compound	space group	theory	result
C11H16NO5P	P2_1, #4	r2SCAN+rVV10	electron occupation of the 2p subshell per oxygen atom 4.9; DOS-weighted average of E − E_VBM over occupied O 2p states -3.62 eV; electron occupation of the 2p subshell per nitrogen atom 3.9; DOS-weighted average of E − E_VBM over occupied N 2p states -7.40 eV
lanthanum gold germanide (La3Au7Ge4)	C2/m, #12	r²SCAN	electron occupation of the 4s subshell per germanium atom 1.5; centroid of the occupied Ge 4s PDOS (E_F = 0) -8.64 eV; electron occupation of the 4p subshell per germanium atom 3.0; centroid of the occupied Ge 4p PDOS (E_F = 0) -3.09 eV
ScHf2Pd3	P4/mmm	r²SCAN	electron occupation of the 3d subshell per scandium atom 1.7; centroid of the occupied Sc 3d PDOS (E_F = 0) -2.17 eV; electron occupation of the 5d subshell per hafnium atom 2.9; centroid of the occupied Hf 5d PDOS (E_F = 0) -2.87 eV; electron occupation of the 4d subshell per palladium atom 9.2; centroid of the occupied Pd 4d PDOS (E_F = 0) -3.95 eV
intermetallic Ir3Zn5	Cmmm, #65	r²SCAN	electron occupation of the 5d subshell per iridium atom 8.5; centroid of the occupied Ir 5d PDOS (E_F = 0) -2.43 eV; electron occupation of the 3d subshell per zinc atom 10; centroid of the occupied Zn 3d PDOS (E_F = 0) -7.29 eV
magnesium protactinium uranium oxide (MgPaUO6)	P-31c, #163	r²SCAN	electron occupation of the 5f subshell per uranium atom 2.6; DOS-weighted average of E − E_VBM over occupied U 5f states -2.09 eV; electron occupation of the 2p subshell per oxygen atom 4.7; DOS-weighted average of E − E_VBM over occupied O 2p states -3.74 eV
potassium actinium hafnium oxide (K2Ac2Hf3O10)	I4/mmm, #139	r²SCAN	electron occupation of the 3p subshell per potassium atom 6.0; DOS-weighted average of E − E_VBM over occupied K 3p states -11.56 eV; electron occupation of the 6d subshell per actinium atom 1.0; DOS-weighted average of E − E_VBM over occupied Ac 6d states -2.55 eV; electron occupation of the 5f subshell per actinium atom 0.4; DOS-weighted average of E − E_VBM over occupied Ac 5f states -2.04 eV
RhSi4P4	P1	r²SCAN	electron occupation of the 4d subshell per rhodium atom 8.3; centroid of the occupied Rh 4d PDOS (E_F = 0) -4.34 eV; electron occupation of the 3p subshell per silicon atom 2.5; electron occupation of the 3p subshell per phosphorus atom 3.6; centroid of the occupied P 3p PDOS (E_F = 0) -5.58 eV
intermetallic VCo9Al2	P4/mmm, #123	r²SCAN	electron occupation of the 3d subshell per vanadium atom 3.9; centroid of the occupied V 3d PDOS (E_F = 0) -2.87 eV; electron occupation of the 3d subshell per cobalt atom 7.8; centroid of the occupied Co 3d PDOS (E_F = 0) -2.77 eV; electron occupation of the 3p subshell per aluminum atom 2.6; centroid of the occupied Al 3p PDOS (E_F = 0) -4.45 eV